DFT results

Task: estimate the r2SCAN+rVV10 result for TlRe3Se4Cl2 (P-1).
Answer: bulk modulus 30 GPa

Q: What does DFT (r2SCAN) give for the (001) surface of BaZnS2 (Pnma)?
A: The surface energy is 0.59 J/m².

Q: What does r2SCAN+U give for Y7Mn8VTe8O48 (P-1) (remark: the magnetic order is undecided)?
A: The net moment is 0.03 μB per atom.

Task: estimate the the study of a defect in HSE06 (with r2SCAN's lattice and size correction) result for W on Cd's site in CdZn2S3 (Cc).
Answer: defect's donor level by HSE06, below the conduction-band bottom 0.48 eV and defect's deepest level by HSE06, from the nearer band edge 1.22 eV

Q: What does derived from HSE06, and from the study of a defect (r2SCAN, against HSE06's band edges) give for interstitial H in Al4SnO7 (Pmn21)?
A: The formation energy of H⁺ at hydrogen's donor level is 1.94 eV.

Task: estimate the r2SCAN+rVV10 result for Au5Sn (R32).
Answer: net moment 0.00 μB per atom

Task: estimate the hybrid DFT (HSE06) result for OsMo7Se16 (P1).
Answer: theoretical band gap 0.72 eV

Q: What does DFT (r2SCAN) give for LaSbO (P2_1/m)?
A: The density is 6.42 g/cm³, the energy above competing phases is 6 meV/atom, the cohesive energy is 5.58 eV/atom and the states at Fermi level is 0.02 per eV per atom.

Q: What does DFT (PBEsol) give for LaMoO4 (I4_1/a)?
A: The density is 5.96 g/cm³ and the energy above competing phases is 85 meV/atom.

Task: estimate the DFT (PBEsol) result for the Mg3In2Ge3(201) surface (Pnma).
Answer: work function 4.25 eV

Q: What does r2SCAN+rVV10 give for Ce2ZnBi4 (P-4m2)?
A: The volume is 29.5 Å³ per atom.

Q: What does r2SCAN+rVV10 give for a (001) slab of cotunnite (PbCl2)?
A: The semilocal electron affinity is 2.73 eV and the semilocal ionisation energy is 6.99 eV.

Task: estimate the r2SCAN+U result for TiW12Mo11O48 (Cmmm) (remark: the magnetic order is undecided).
Answer: net moment 0.61 μB per atom

Task: estimate the DFT (r2SCAN) result for Lu2Be2GeO7 (P-42_1m).
Answer: bulk modulus 171 GPa

Q: What does r2SCAN+rVV10 give for Ag7Sn (P-6m2)?
A: The volume is 17.6 Å³ per atom.

Q: What does RPBE give for the Y2Co3Ru3B4(0001) surface (P6/mmm)?
A: The adsorption energy of H by RPBE is -0.85 eV.

Q: What does r2SCAN+rVV10 give for Ba3Hg2O (Cmcm)?
A: The energy of formation is -1.27 eV per atom.

Q: What does DFT (PBEsol) give for the (211) surface of MgPt3 (Pm-3m)?
A: The surface energy is 2.02 J/m².

Task: estimate the hybrid DFT (HSE06) result for Si6O11(C4H10N2)(OH)2 (C2/c).
Answer: energy of formation -1.58 eV per atom

Q: What does r2SCAN+rVV10 give for Y2GaS (I4_1/amd)?
A: The density is 5.01 g/cm³, the energy above competing phases is 116 meV/atom, the cohesive energy is 5.15 eV/atom and the states at Fermi level is 0.54 per eV per atom.

Q: What does DFT (r2SCAN) give for RuNb15N16 (Fmm2) (remark: the magnetic order is undecided)?
A: The net moment is 0.00 μB per atom.

Q: What does r2SCAN+rVV10 give for CuNb2Te4 (Pm)?
A: The bulk modulus is 66 GPa.

Task: estimate the DFT (r2SCAN) result for interstitial B in Pd5Cd2Tl (I4/mmm).
Answer: binding energy of one added B atom -0.26 eV, volume that one added B atom takes up 10.4 Å³ and change of the cell's net moment with one B atom added 0.00 μB

Q: What does B3LYP give for Cu16InAl15Se24S8 (P1)?
A: The volume is 22.2 Å³ per atom.

Q: What does DFT (r2SCAN) give for EuPd2Al (Pnma)?
A: The volume is 19.4 Å³ per atom.

Q: What does r2SCAN+rVV10 give for CaAgZn (C2/m)?
A: The theoretical band gap is 0.00 eV.

Task: estimate the hybrid DFT (HSE06) result for CuCdGaS3 (P-4).
Answer: theoretical band gap 1.82 eV

Q: What does optB86b-vdW give for As2Te2Se (R-3m)?
A: The energy of formation is -0.06 eV per atom.

Task: estimate the DFT (r2SCAN) result for interstitial F in HfZr5N3 (Cmmm).
Answer: binding energy of one added F atom 3.52 eV, volume that one added F atom takes up 0.5 Å³ and change of the cell's net moment with one F atom added 0.00 μB

Q: What does DFT (r2SCAN) give for IrSi64 (R-3m)?
A: The volume is 20.0 Å³ per atom.

Task: estimate the r2SCAN+rVV10 result for Y5Al2Te2 (Cmce).
Answer: energy of formation -0.97 eV per atom

Task: estimate the DD-r2SCANH with spin-orbit coupling result for tetragonal SrTiO3 (I4/mcm).
Answer: excess of the least direct gap over the band gap by DD-r2SCANH 0.00 eV